Computed values

DFT-HSE06 run on a P vacancy near the interface of pseudomorphic In0.5Ga0.5P on GaAs(001), 0.7 Å into the In0.5Ga0.5P from interface 1, at a site bonded to 3 Ga + 1 In (remark: one site in one model; this method missed its lab check) finished: isotropic Ga-69 hyperfine coupling constant of the atom with the largest spin density, charge state -2 = 1477.6 MHz